Calculated properties

* Cr2AlB2 (space group Cmmm, No. 65), -0.5% biaxial strain in the (100) plane: DFT (PBEsol) density of states within about 0.2 eV of the Fermi level 0.465 states/eV per atom, energy relative to the unstrained cell 0.797 meV/atom, mean in-plane stress, positive in tension -2.699 GPa
* L12 MnPt3 (space group Pm-3m, No. 221): PW91 density of states within about 0.2 eV of the Fermi level 0.811 states/eV per atom, mean Fermi velocity 4.164 10⁵ m/s, spin polarisation near the Fermi level 17.62 %, largest spin moment on one atom 3.851 μB; vs experimental value: ordered moment = 3.64 μB (Cu3Au type, for Mn)
* calcite-type FeCO3, on the lattice of MnCO3: DFT (PBE) density of states within about 0.2 eV of the Fermi level 1.086 states/eV per atom, largest spin moment on one atom 3.764 μB; vs experimental value: unstrained FeCO3 (calcite type, R-3c): ordered moment = 5 μB (for Fe, neutron diffraction)
* MnFeNi2 (space group P4mm, No. 99): DFT (PBE) density of states within about 0.2 eV of the Fermi level 1.376 states/eV per atom, mean Fermi velocity 2.053 10⁵ m/s, spin polarisation near the Fermi level 28.82 %, largest spin moment on one atom 2.261 μB
* NbSSe, sheet: DFT-LDA density of states within about 0.2 eV of the Fermi level 0.915 states/eV per atom
* ordered Ga0.75Al0.25Bi (space group R3m, No. 160): DFT (PBE) density of states within about 0.2 eV of the Fermi level 0.073 states/eV per atom
* HfTi2NbSi4 (space group Pmmm, No. 47): r2SCAN meta-GGA density of states within about 0.2 eV of the Fermi level 0.539 states/eV per atom
* Zr2HfSe6 (space group I4/mmm, No. 139), at 6 GPa: DFT (PBEsol) density of states within about 0.2 eV of the Fermi level 0.533 states/eV per atom